Calculations on the (11-20) MgHg₂STe₂ surface (P3m1, #156) (8.9 Å thin film) with HSE06 yield a computed Eg^dir of 1.849 eV. With vdW-DF-cx, we obtain for Bi replacing Mo in WMoSTe₃ (P3m1, #156) (1/4 substitution) (remark: doubtful: it includes the strain energy of another functional's geometry) a substitution energy of 3.19 eV. With PET-MAD-S 1.6 (machine-learned potential), we obtain for CdAl intermetallic (R-3m, #166) a cell volume per atom of 18.9 Å³ per atom. Calculations on hafnium zirconium sulfide (Hf₃Zr₂S₁₀) (C2/m, #12) with MACE-MPA-0+D3(BJ) (machine-learned potential) yield a Hill shear modulus of 25.24 GPa and an E_VRH of 64.28 GPa. Calculations on In₄Al₃GaAs₄Sb₄ (R3m, #160) with PET-MAD-S 1.6 (machine-learned potential) yield a cell volume per atom of 28.8 Å³ per atom. Calculations on Li₂Au₅ intermetallic (C2/m, #12) with PBEsol yield a cell volume per atom of 16.2 Å³ per atom. With PBEsol, we obtain for Ge₂BiSbTe₅ (Cm, #8) (remark: doubtful: the gap is so narrow that the bands may be crossed or inverted) a computed band-gap energy of 0.08 eV. With PBE, we obtain for Cl replacing O (next to 1 Zr) in Pb₂ZrTiO₆ (lead zirconate titanate 50/50) (P4mm, #99) (8.33% Cl doping) a cell length a of 5.691 Å, a cell length c of 4.934 Å, an avg. dopant–NN distance of 2.564 Å and a volume change per atom of 11.70 %.